Simulation summary

crystal & symmetry & theory & remark & result \\
\hline
monoclinic C$_{16}$H$_{14}$CuO$_6$ & P2$_1$/c, #14 & r²SCAN+rVV10 & - & C44 12.4 GPa; C55 5.9 GPa; C66 8.3 GPa; C15 2.8 GPa; C25 0.5 GPa; C35 0.1 GPa \\
WMoPt4 & P4/mmm & r2SCAN meta-GGA & metallic, and in good metals electrons carry most of the heat & ratio of bulk modulus to shear modulus 2.39; compressional wave velocity 4.73 km s⁻¹; transverse wave speed c$_T$ 2.45 km s⁻¹; v$_m$ 2.75 km s⁻¹; Debye temperature T$_D$ 330 K; κ$_L$,min 0.87 W m⁻¹ K⁻¹ \\
K4MgU3N8 & R-3m & r2SCAN meta-GGA & - & nearest-neighbour U–N distance 2.17 angstrom; nearest-neighbour Mg–N distance 2.38 angstrom; nearest-neighbour K–N distance 2.82 angstrom \\
orthorhombic AlNiLa & Pnma, #62 & r2SCAN meta-GGA & - & abs(C$_Q$) for Ni 29.6 MHz; highest-frequency Ni NQR line 14.9 MHz; electric field gradient V$_{zz}$ at Al -1.56 ×10²¹ V/m²; Al-site field-gradient asymmetry parameter 0.56; abs(C$_Q$) for Al 5.52 MHz; highest-frequency Al NQR line 1.57 MHz \\
tetragonal PtMn$_2$Cr & P4/mmm, #123 & r2SCAN meta-GGA & - & Cr 3d contribution to N(E$_F$) in states per eV per Cr atom 0.17; Mn 3d contribution to N(E$_F$) in states per eV per Mn atom 0.34; Pt 5d contribution to N(E$_F$) in states per eV per Pt atom 0.071 \\
AuSbAs & P213 & r2SCAN meta-GGA & metallic, and in good metals electrons carry most of the heat & ratio of bulk modulus to shear modulus 2.81; compressional wave velocity 3.73 km s⁻¹; transverse wave speed c$_T$ 1.83 km s⁻¹; v$_m$ 2.06 km s⁻¹; Debye temperature T$_D$ 216 K; κ$_L$,min 0.51 W m⁻¹ K⁻¹ \\
monoclinic OsYGeSi & P2$_1$/m, #11 & r2SCAN meta-GGA & - & Y 4d contribution to N(E$_F$) in states per eV per Y atom 0.43; Os 5d contribution to N(E$_F$) in states per eV per Os atom 0.35; Ge 4s contribution to N(E$_F$) in states per eV per Ge atom 0.027; Ge 4p contribution to N(E$_F$) in states per eV per Ge atom 0.18; Si 3p contribution to N(E$_F$) in states per eV per Si atom 0.12 \\
CoNi2 & Pm & r2SCAN meta-GGA & - & magnetisation μ$_{0M}$ 1.23 T; spin polarisation P(E$_F$) -76 % \\